With r2SCAN, we obtain for Y6NiAs2 [P-62m] a worst-axis resistivity scaling figure of merit ρ0 × λ of 75.0 ×10⁻¹⁶ Ω m² and a current spin polarization of 56 %.
Calculations on Ba3InRhO6 [R-3c] with r2SCAN yield a shear modulus μ of 51.9 GPa, an E of 135 GPa, a negative ratio of transverse to axial strain of 0.30, a density of 6.95 g/cc, an inverse volume compressibility of 111 GPa and a universal anisotropy index A^U of 0.30.
With r2SCAN, we obtain for GdPu2H8 [Immm] an absolute value of the spin moment μS at the Gd site (SOC included) of 6.81 Bohr magnetons and an absolute value of the spin moment μS at the Pu site (SOC included) of 4.22 Bohr magnetons.
Calculations on ScV6Ga6 [Immm] with r2SCAN yield a paramagnetic Curie–Weiss temperature of -323 K.
With r2SCAN+rVV10 shifted to the HSE06 gap, we obtain for K3In2I5 [C2/m] a refractive index at 589 nm at 54° to the c axis of 2.13, a principal refractive index at 589 nm (25° from a) of 2.21 and a refractive index n along [010] at λ = 589 nm of 2.21.
Calculations on CsK2PbCl5 [Immm] with r2SCAN+rVV10 yield an EFG tensor eigenvalue Vzz for Cs of 2.79 ×10²¹ V/m², an electric field gradient asymmetry η at the cesium nucleus of 1, a modulus of the cesium nuclear quadrupole coupling e²Qq/h of 0.232 MHz, a highest zero-field quadrupole resonance frequency of the Cs nuclei of 0.044 MHz, an EFG tensor eigenvalue Vzz for K of -1.42 ×10²¹ V/m² and an electric field gradient asymmetry η at the potassium nucleus of 0.54.
With r2SCAN, we obtain for Ba2Ag7Zn2 [C2/m] an average volume per atom of 24 Å^3/atom.
With r2SCAN, we obtain for Ag2UO2(PO4)2 [C2/m] a largest sphere-integrated spin magnetic moment of 0.46 Bohr magnetons and an energy change from the most favourable altermagnetic order to the most favourable competing order of -23 meV per magnetic atom.